With HSE, we obtain for AlBN2 (space group Pmm2) (at 4 GPa) a calculated direct gap E_g,dir of 4.160 eV. With GGA-PBEsol, we obtain for KLiWO4 (space group I-4) a calculated direct gap E_g,dir of 4.965 eV. With DSH, we obtain for Fe1 Nb2 S6 (space group Cm, no. 8) ([010] axis strained uniaxially by +0.8%) a calculated direct gap E_g,dir of 1.966 eV. With HSE, we obtain for Al1 Ga1 Se2 (space group I4/mcm, no. 140) ((001) in-plane biaxial strain of +1%) a calculated direct gap E_g,dir of 0.739 eV, a strain energy of 0.828 meV atom⁻¹ and a mean biaxial stress (tension positive) of 0.595 GPa.